DFT results

r²SCAN predicts that Al6BGaN8 (P-4m2, #115) (under biaxial strain of +1% in the (001) plane) has a lattice constant a of 6.148 Å, a lattice constant c of 4.234 Å, a density of 3.678 g/cm³, a mean distance to the nearest neighbour of 1.808 Å, a shortest distance from Ga to its first shell of neighbours of 1.954 Å and a longest distance from Ga to its first shell of neighbours of 1.954 Å. MGGAC gives AsBr5Rb2 (I4mm, #107) a calculated band gap of 3.24 eV. r²SCAN predicts that AlH6NaSr (F-43m, #216) (shear strain of +4.5% between the [001] and [110] directions) has an energy relative to the unstrained cell of 1.873 meV/atom and a shear stress of 1.185 GPa. PET-OMAD-S (machine-learned potential) predicts that Cu2InSn4 (R-3m, #166) (under biaxial strain of +1% in the (11-20) plane) has an energy relative to the unstrained cell of 0.748 meV/atom and a mean in-plane stress, positive in tension of 0.567 GPa. HSEsol predicts that KScTe2 (P63/mmc) has a calculated band gap of 1.48 eV. HSE06 predicts that Pd5Al3 (Cmmm) (remark: doubtful: it includes the strain energy of another functional's geometry) has a formation energy of -1.01 eV/atom. r²SCAN gives Cu2LiS2Se2V (P2, #3) a volume of 22.5 Å³/atom. MS-B86bl predicts that Hg2PbTe4Zn (P-4m2, #115) (remark: doubtful: the gap is so narrow that the bands may be inverted) has an electron effective mass of 0.15 m_e. PBEsol predicts that CdMg3S3Se (R3m) has an elastic constant C13 of 38.14 GPa, an elastic constant C33 of 89.45 GPa, an elastic constant C44 of 14.50 GPa, a Poisson's ratio (Hill average) of 0.361, a longitudinal speed of sound in a polycrystal of 5.007 km/s and a transverse speed of sound in a polycrystal of 2.337 km/s. HSE06 gives Si3Sn5 (Amm2, #38) a lowest optical phonon at the zone centre (negative if imaginary) of 38.73 cm⁻¹. r²SCAN gives HfGeS4 (I41/a) a hole mass (harmonic mean over directions) of 0.631 m_e. r²SCAN predicts that β-tin (+1% axial strain along [001] at fixed cross-section) has a mean distance to the nearest neighbour of 3.043 Å, a shortest distance from Sn to its first shell of neighbours of 3.043 Å and a longest distance from Sn to its first shell of neighbours of 3.237 Å.